First-principles data

With r2SCAN+rVV10, we obtain for C8H6FNO (space group No. 4) a mean Bader basin volume (C) of 9.4 Å³, a mean Bader basin volume (H) of 5.8 Å³, a mean Bader basin volume (O) of 18.9 Å³, a mean Bader basin volume (N) of 13.9 Å³ and a mean Bader basin volume (F) of 16.3 Å³.

Calculations on Ca2Pt7 (space group R-3m) with DFT (r2SCAN) yield a mean Bader basin volume (Ca) of 12.9 Å³ and a mean Bader basin volume (Pt) of 19.8 Å³.

Calculations on CNTi2 (space group No. 123) with DFT (r2SCAN) yield a mean Bader basin volume (Ti) of 7.7 Å³, a mean Bader basin volume (C) of 12.3 Å³ and a mean Bader basin volume (N) of 11.4 Å³.

With DFT (r2SCAN), we obtain for AsOPtY (space group No. 129) a mean Bader basin volume (Y) of 13.8 Å³, a mean Bader basin volume (Pt) of 20.5 Å³, a mean Bader basin volume (As) of 19.9 Å³ and a mean Bader basin volume (O) of 13.3 Å³.

With DFT (r2SCAN), we obtain for Y6NSe3S2 (space group C2/m) a mean Bader basin volume (Y) of 15.5 Å³, a mean Bader basin volume (N) of 18.5 Å³, a mean Bader basin volume (Se) of 31.0 Å³ and a mean Bader basin volume (S) of 26.3 Å³.

Calculations on Ca6RhSr (space group No. 15) with DFT (r2SCAN) yield a mean Bader basin volume (Sr) of 44.1 Å³, a mean Bader basin volume (Ca) of 34.1 Å³ and a mean Bader basin volume (Rh) of 73.2 Å³.

With r2SCAN+rVV10, we obtain for bismuth triazide (Bi(N3)3) (space group No. 2) a mean Bader basin volume (Bi) of 18.7 Å³ and a mean Bader basin volume (N) of 12.8 Å³.

Calculations on RbCe2Se6 (space group Immm) with r2SCAN+rVV10 yield a mean Bader basin volume (Rb) of 28.1 Å³, a mean Bader basin volume (Ce) of 19.4 Å³ and a mean Bader basin volume (Se) of 32.6 Å³.

Calculations on Ag4In2MgSr (space group No. 166) with DFT (r2SCAN) yield a mean Bader basin volume (Sr) of 20.5 Å³, a mean Bader basin volume (Mg) of 6.2 Å³, a mean Bader basin volume (Ag) of 25.6 Å³ and a mean Bader basin volume (In) of 24.6 Å³.

With DFT (r2SCAN), we obtain for LaScO2S (space group P4mm) a mean Bader basin volume (La) of 19.4 Å³, a mean Bader basin volume (Sc) of 9.6 Å³, a mean Bader basin volume (O) of 15.0 Å³ and a mean Bader basin volume (S) of 32.7 Å³.

Calculations on LaYCr2C3 (space group Cm) with DFT (r2SCAN) yield a mean Bader basin volume (La) of 20.6 Å³, a mean Bader basin volume (Y) of 15.4 Å³, a mean Bader basin volume (Cr) of 10.8 Å³ and a mean Bader basin volume (C) of 14.5 Å³.

Calculations on Ga5Y (space group No. 65) with DFT (r2SCAN) yield a mean Bader basin volume (Y) of 15.7 Å³ and a mean Bader basin volume (Ga) of 19.4 Å³.

Calculations on KSc5S8 (space group C2/m) with DFT (r2SCAN) yield a mean Bader basin volume (K) of 24.1 Å³, a mean Bader basin volume (Sc) of 10.1 Å³ and a mean Bader basin volume (S) of 30.2 Å³.

With DFT (r2SCAN), we obtain for B6ReTm2 (space group No. 55) a mean Bader basin volume (Tm) of 12.5 Å³, a mean Bader basin volume (Re) of 15.2 Å³ and a mean Bader basin volume (B) of 9.0 Å³.

Calculations on Ba2Ti6O11N2 (space group Cm) with DFT (r2SCAN) yield a mean Bader basin volume (Ba) of 23.7 Å³, a mean Bader basin volume (Ti) of 7.1 Å³, a mean Bader basin volume (O) of 13.8 Å³ and a mean Bader basin volume (N) of 13.5 Å³.

Calculations on double perovskite DyO6SbSr2 with DFT (r2SCAN) yield a mean Bader basin volume (Sr) of 16.6 Å³, a mean Bader basin volume (Dy) of 12.9 Å³, a mean Bader basin volume (Sb) of 8.8 Å³ and a mean Bader basin volume (O) of 14.3 Å³.